Computed values

[LAK on r²SCAN geometries] GaAlAs2 in the P-4m2 structure with 6.25% substitution of Al by Cd (6.8×10²⁰ cm⁻³), long-range-ordered alloy, regularly spaced neutral dopants, constrained to the pristine r2SCAN cell, no SO coupling (remark: not checked against measurements): band velocity relative to the undoped band's (corrected for the array's band folding, at the Fermi surface) = 0.93, spectral weight kept by the unfolded band (at the Fermi surface) = 78 %, share of the band on Cd (at the Fermi surface) = 5.3 %, share of the band on the replaced atom before doping (at the Fermi surface) = 0.5 %
[LAK on r²SCAN geometries] AlAs:Mg (F-43m, [Mg] = 1.4×10²¹ cm⁻³, 6.25% of the Al sublattice), non-SOC calculation, ordered array of neutral impurities, host at its undoped r2SCAN lattice constants (remark: not checked against measurements): band velocity relative to the undoped band's (corrected for the array's band folding, at the Fermi surface) = 0.92, spectral weight kept by the unfolded band (at the Fermi surface) = 76 %, share of the band on Mg (at the Fermi surface) = 1.8 %, share of the band on the replaced atom before doping (at the Fermi surface) = 1.2 %
[r²SCAN] GaAlAs2 (P-4m2) with Si on 1.56% of the As sites (3.4×10²⁰ cm⁻³), ordered alloy, periodic array of neutral dopants, at the undoped r2SCAN lattice, no spin-orbit coupling (remark: not checked against measurements): band velocity relative to the undoped band's (corrected for the array's band folding, at the Fermi surface) = 0.94, spectral weight kept by the unfolded band (at the Fermi surface) = 84 %, share of the band on Si (at the Fermi surface) = 5.3 %, share of the band on the replaced atom before doping (at the Fermi surface) = 1.2 %
[TASK on r²SCAN geometries] Si-substituted cubic BN (F-43m) ([Si] = 1.3×10²¹ cm⁻³, 1.56% of B sites), non-SOC calculation, ordered array of neutral impurities, host at its undoped r2SCAN lattice constants (remark: not checked against measurements): band velocity relative to the undoped band's (corrected for the array's band folding, at the Fermi surface) = 1, spectral weight kept by the unfolded band (at the Fermi surface) = 96 %, share of the band on Si (at the Fermi surface) = 6.3 %, share of the band on the replaced atom before doping (at the Fermi surface) = 0.9 %
[LAK on r²SCAN geometries] Si-doped InN (P63mc, 1.39% of In sites substituted, 4.5×10²⁰ cm⁻³), non-SOC calculation, ordered array of neutral impurities, host at its undoped r2SCAN lattice constants (remark: not checked against measurements): band velocity relative to the undoped band's (corrected for the array's band folding, at the Fermi surface) = 0.99, spectral weight kept by the unfolded band (at the Fermi surface) = 98 %, share of the band on Si (at the Fermi surface) = 0.3 %, share of the band on the replaced atom before doping (at the Fermi surface) = 0.6 %
[r²SCAN on r²SCAN+rVV10 geometries] Br-doped 2H-WSe2 (P63/mmc, 6.25% of Se sites substituted, 2.0×10²¹ cm⁻³), bulk layered structure, periodically repeated neutral impurities, r2SCAN+rVV10 lattice of the pure host, spin-orbit coupling not included (remark: not checked against measurements; the band is ill-defined at some k-points; the mass is rough, as the band is strongly mixed): band velocity relative to the undoped band's (corrected for the array's band folding, at the Fermi surface) = 0.84
[r²SCAN] anatase TiO2 (I41/amd) with Zr on 3.12% of the Ti sites (9.1×10²⁰ cm⁻³), periodic array of neutral dopants, at the undoped r2SCAN lattice, no spin-orbit coupling (remark: not checked against measurements): band velocity relative to the undoped band's (corrected for the array's band folding, conduction band, at the level that one electron per dopant would reach) = 1, spectral weight kept by the unfolded band (conduction band, at the level that one electron per dopant would reach) = 96 %, share of the band on Zr (conduction band, at the level that one electron per dopant would reach) = 0.5 %, share of the band on the replaced atom before doping (conduction band, at the level that one electron per dopant would reach) = 3.0 %
[HSE06 on r²SCAN geometries] GaP (space group F-43m) doped with 7.7×10²⁰ cm⁻³ Al occupying 3.12% of the Ga sublattice, non-SOC calculation, ordered array of neutral impurities, host at its undoped r2SCAN lattice constants (remark: not checked against measurements): band velocity relative to the undoped band's (corrected for the array's band folding, conduction band, at the level that one electron per dopant would reach) = 1, spectral weight kept by the unfolded band (conduction band, at the level that one electron per dopant would reach) = 99 %, share of the band on Al (conduction band, at the level that one electron per dopant would reach) = 1.2 %, share of the band on the replaced atom before doping (conduction band, at the level that one electron per dopant would reach) = 1.9 %